DFT results

## CaCd₂Sb₂ (0001) [P-3m1]/SbI₃ (0001) [R-3] interface
r2SCAN+rVV10 results
W_sep: 0.266 J/m2
minimum distance across the interface d_min: 3.15 Å
interfacial dipole: 0.241 eV

## Y₂BiO₂ (101) [I4/mmm]/AlGaN₂ (100) [Pmc2₁] [wurtzite (11-20)] interface
r2SCAN+rVV10 results
remark: this method failed a lab check: work of separation
W_sep: 1.78 J/m2

## I41/amd Sn(110) on P-4m2 Si3Ge(210) [diamond structure (310)]
r2SCAN+rVV10 results
remark: this method failed a lab check: work of separation
W_sep: 1.58 J/m2

## ZnSiN₂ (010) [Pna2₁]/MgSiN₂ (010) [Pna2₁] interface
r2SCAN+rVV10 results
W_sep: 4.84 J/m2
minimum distance across the interface d_min: 1.75 Å
interfacial dipole: 0.978 eV

## P-3m1 Nd2O2Se(01-11) on Pnma Sb2S3(101)
r2SCAN+rVV10 results
W_sep: 0.635 J/m2
minimum distance across the interface d_min: 2.71 Å
interfacial dipole: -1.10 eV

## As₂Se₃ (010) [P2₁/c]/BN (110) [F-43m] interface
r2SCAN+rVV10 results
W_sep: 0.352 J/m2
minimum distance across the interface d_min: 2.91 Å
interfacial dipole: -0.256 eV

## CaAl₄O₇ (110) [C2/c]/SnO (001) [P4/nmm] interface
r2SCAN+rVV10 results
W_sep: 0.594 J/m2
minimum distance across the interface d_min: 2.17 Å
interfacial dipole: -0.267 eV

## R-3m NaErS2(10-11) on Pnma MoO3(100)
r2SCAN+rVV10 results
W_sep: 0.353 J/m2
minimum distance across the interface d_min: 2.19 Å
interfacial dipole: -1.30 eV

## CdZnTe₂ (100) [P-4m2] [zincblende (110)]/Sr₃BiN (110) [Pm-3m] interface
r2SCAN+rVV10 results
W_sep: 0.741 J/m2
minimum distance across the interface d_min: 2.15 Å
interfacial dipole: 2.01 eV

## interface between In (101) and scheelite-structured SrMoO₄ (112)
r2SCAN+rVV10 results
remark: this method failed a lab check: a work of adhesion's change between two substrates
W_sep: 0.470 J/m2
interfacial work of adhesion (bounded above by 2γ of the metal): 0.467 J/m2
Young contact angle θ_Y: 95.5 deg

## Au (111) [Fm-3m]/Sm₂O₂Te (103) [I4/mmm] interface
r2SCAN+rVV10 results
remark: this method failed a lab check: work of separation
W_sep: 1.20 J/m2

## SrCO₃ (001) [Pnma]/MgNb₂O₆ (100) [Pbcn] interface
r2SCAN+rVV10 results
W_sep: 2.19 J/m2
minimum distance across the interface d_min: 2.13 Å
interfacial dipole: -1.24 eV